formula	system	method	remark	overall reaction energy per atom removed [eV]
fluorinated anatase TiO₂(101) at 10.3 F/nm²	reaction Ti* + 4 F* + 4 HNMe2(g) → Ti vacancy + Ti(NMe2)4(g) + 4 HF(g) at a top Ti atom (originally bonded to 4 O and 2 F), 1.16 nm^2 surface supercell	ωB97M-V//r²SCAN+rVV10	r2SCAN+rVV10 missed its lab check on which materials etch	7.68